Simulation summary

Pb2HfO4 [P42/mbc] was studied in DFT-PBEsol, where its computed band gap equals 2.26 eV.
Co4ZrTaSi4 [Cmmm] was studied in DFT-r2SCAN, where its computed band gap equals 0.00 eV.
AlBN₂ [#156] was studied in HSEsol, where its computed band gap equals 5.46 eV.
LaPbSbO₆ [#149] (+2% biaxial strain in the (11-20) plane, other dimensions held) was studied in SOGGA11, where its computed band gap equals 2.81 eV.
Within HSE03, LaZnAuAg [R3m] is found to have a computed band gap of 0.00 eV.
GeSi3O8 [P2/m] was studied in DFT-HSE06, where its computed band gap equals 6.10 eV.
Na4H2O2BrCl [Pm] was studied in DFT-r2SCAN, where its computed band gap equals 4.37 eV.
Sc₂Ge₂Te₇ [#12] was studied in optB86b-vdW, where its computed band gap equals 0.00 eV.
Within revTPSS, CsNa2As [R3m] (on the lattice of CsNa2P) (remark: doubtful: the gap is so narrow that the bands may be crossed or inverted) is found to have a computed band gap of 0.04 eV.
Within BEEF-vdW, Pt₆Ag₂B [#225] is found to have a computed band gap of 0.00 eV.
Within DFT-HSE06, ScGaAlN3 [I4mm] (at 7.5 GPa) is found to have a computed band gap of 1.92 eV.
CrN₂ [#194] was studied in PBEsol+DMFT, where its computed band gap equals 0.90 eV.